DFT results

r2SCAN+rVV10//rev-vdW-DF2 run on CH3CH2OH* → CH3CHOH* + H* on Ir(111) precovered with 7.8 Cl/nm², in-plane cell area 1.03 nm² (remark: the same calculation in rev-vdW-DF2 missed its lab check on clean surfaces' barriers; the layer rearranges into a higher form than its reference, and a lower one may exist; the search may have missed a lower arrangement of the layer; the barrier may be too low, as DFT didn't follow the whole path) finished: energy barrier for the surface reaction from the adsorbed initial state = 1.17 eV